DFT results

| compound | space group | case | functional | remark | (+/0) thermodynamic transition level above the valence band edge [eV] | donor ionization energy (+/0) [eV] | acceptor ionization energy (0/-) [eV] | (0/-) thermodynamic transition level below the conduction band edge [eV] |
|---|---|---|---|---|---|---|---|---|
| InAlP2 (indium aluminum phosphide) | P-4m2, tetragonal | Ge dopant on a P site | r2SCAN with HSE06 band edges | this method missed its lab check | 0.27 | 2.00 | 0.73 | 1.54 |